When MoNbTa6 [Cmmm, No. 65] is calculated with r2SCAN meta-GGA, the density of states within about 0.4 eV of the Fermi level is 1.202 states/eV per atom.